Calculated properties

Na2Al2Sb3 [P2_1/c] by r2SCAN+rVV10 -> mean electron effective mass 0.37 electron masses
NaPbClF2 [Cmcm] by r²SCAN -> mean electron effective mass 0.86 electron masses
C5H4ClN3O2 [Pnma] by r2SCAN+rVV10 -> mean electron effective mass 5.50 electron masses
Cs2Na3InO4 [P2_1/c] by r²SCAN -> mean electron effective mass 0.38 electron masses
ordered Rb0.5K0.5Au2P [I-4m2] by r2SCAN+rVV10 -> mean electron effective mass 0.40 electron masses
BaV2Cl6 [P-31m] by r2SCAN+U+rVV10 -> mean electron effective mass 3.00 electron masses
AgBSe2 [C2/m] by r2SCAN+rVV10 -> mean electron effective mass 0.39 electron masses
Ba2AcUO6 [P2_1/c] by r2SCAN+U -> mean electron effective mass 2.20 electron masses
ordered CsI0.5Br3.5 [I4/mmm] by r2SCAN+rVV10 -> mean electron effective mass 0.54 electron masses
Li4PbCrO6 [C2] by r²SCAN -> mean electron effective mass 26.00 electron masses
KTlS3 [Cmc2_1] by r2SCAN+rVV10 -> mean electron effective mass 0.40 electron masses
wurtzite CdTe [P6_3mc] by r2SCAN+rVV10 -> mean electron effective mass 0.10 electron masses [expt.: CdTe (phase not stated): electron mass = 0.096 m_e (conduction band minimum at k=0)]
Cs3Tm2BiTe6 [C2/m] by r2SCAN+rVV10 -> mean electron effective mass 0.61 electron masses
RbPaN2 [R-3m] by r²SCAN -> mean electron effective mass 1.60 electron masses
Ca2Hf3O8 [C2/m] by r²SCAN -> mean electron effective mass 1.00 electron masses
Co3O3(PO4) [R3m] by r2SCAN+U -> mean electron effective mass 25.00 electron masses